DFT results

Calculations on YIrSi3 (yttrium iridium silicide) (I4mm, no. 107) with OFR2 yield a density of states within about 0.2 eV of the Fermi energy of 0.271 states/eV per atom.
With PBEsol, we obtain for Hf2Ag intermetallic (I4/mmm, no. 139) (lattice fixed to that of Ti2Ag) a density of states within about 0.2 eV of the Fermi energy of 0.640 states/eV per atom, an average Fermi velocity of 4.440 10⁵ m/s, a direction-averaged Drude plasma frequency of 5.204 eV, a ħω_p,ab of 4.972 eV, a free-carrier plasma energy in the c direction of 5.638 eV and a ⟨ρλ⟩ (orientational average) of 10.46 10⁻¹⁶ Ω m².
Calculations on CdSb2 (I4122) with LDA yield a density of states within about 0.2 eV of the Fermi energy of 0.125 states/eV per atom, a Voigt–Reuss–Hill shear modulus of 14.61 GPa, a Young's modulus (Voigt–Reuss–Hill average) of 39.05 GPa, a stiffness matrix element C11 of 42.68 GPa, a stiffness matrix element C12 of 35.97 GPa and a stiffness matrix element C13 of 35.29 GPa.
With AM05, we obtain for CaRh3GaGe (calcium rhodium gallium germanide) (P-6m2, no. 187) (remark: doubtful) a density of states within about 0.2 eV of the Fermi energy of 0.621 states/eV per atom.
With r2SCAN, we obtain for NiB4 (R-3m) (+2% biaxial strain in the (0001) plane) a density of states within about 0.2 eV of the Fermi energy of 0.169 states/eV per atom, an energy difference ΔE with respect to the unstrained lattice of 7.602 meV/atom and an average in-plane stress (tensile positive) of 8.141 GPa.
With rSCAN, we obtain for MgAu4Sn intermetallic (F-43m, no. 216) a density of states within about 0.2 eV of the Fermi energy of 0.277 states/eV per atom.
Calculations on Li3Tl (Fm-3m) (+1% biaxial strain in the (111) plane, other dimensions held) with WC yield a density of states within about 0.2 eV of the Fermi energy of 0.396 states/eV per atom and an average Fermi velocity of 8.383 10⁵ m/s.
With OFR2, we obtain for Ta3Ni intermetallic (P4/mmm, no. 123) (remark: doubtful) a density of states within about 0.2 eV of the Fermi energy of 0.946 states/eV per atom and an average Fermi velocity of 2.896 10⁵ m/s.